Calculated properties

Ca27(SeO)(O2)26 in I4mm by r²SCAN => mass density 3.26 g cm⁻³, decomposition energy (negative if stable) 161 meV/atom, energy of cohesion 4.64 eV/atom
NiTeO4 in P21/c, (11-1) surface by the study of adsorption in HSE06+D4 (starting from r2SCAN's structures) => energy of adsorption of NH3 from the D4-corrected HSE06 hybrid functional -2.01 eV
calcite CaCO3 in R-3c, (10-17) surface by r²SCAN (remark: perhaps lowered by a distortion) => surface energy γ 0.60 J m-2; vs experiment: CaCO3 (R-3c): surface energy = 0.23 J/m² (experimental)
AgIn3As2Se2 in P-4m2 by HSE06 => average volume per atom 28.4 Å^3/atom
Mg3In2Se6 in R-3m by r2SCANh => theoretical bandgap energy 1.71 eV
LiCr3O8 in Pnnm, (100) surface by r2SCAN+U => anion-site hydrogen adsorption energy ΔE_ads -0.91 eV
TlAsO2 in Cc by HSE06 => theoretical direct band gap 3.37 eV
Ta2Pd5Pt5 in C2/m by r²SCAN => modulus of rigidity 92 GPa, elastic modulus 243 GPa
Ru2O5 in C2/c, (310) surface by r²SCAN => electron work function 6.17 eV
Dy2Co2In in Cmmm by r²SCAN => mass density 8.92 g cm⁻³, decomposition energy (negative if stable) -14 meV/atom, electronic DOS g(E_F) 0.56 per eV per atom
SrZr(PO4)2 in P-1 by HSE06 => theoretical bandgap energy 6.14 eV
full-Heusler Co2TiSn, (331) surface by r²SCAN => electron work function 3.87 eV
Mn5Sn3 in P63/mcm, (10-10) surface by RPBE => ΔE_H (RPBE) -0.12 eV
ordered Ba0.25Sr0.75 in Pm-3m by GGA-PBEsol => average volume per atom 54.1 Å^3/atom
AgAlSiSe4 in I-4, neutral Se vacancy, Se-rich by r²SCAN => defect formation energy 2.43 eV
Cu2MgGeTe3S in Cm by HSE06+D3 => average volume per atom 24.8 Å^3/atom